P-31m Li<sub>2</sub>ZrF<sub>6</sub> (10-10)/I-42d CuInS<sub>2</sub> (101)
functional: r2SCAN+rVV10
work of separation: 0.224 J m-2
smallest cross-interface atomic separation: 2.47 Å
interface dipole potential step ΔV: -0.282 eV

P-4m2 Ga<sub>2</sub>AsP (100) [zincblende (110)]/R-3m AgScO<sub>2</sub> (01-12)
functional: r2SCAN+rVV10
work of separation: 0.878 J m-2
smallest cross-interface atomic separation: 1.63 Å
interface dipole potential step ΔV: 1.20 eV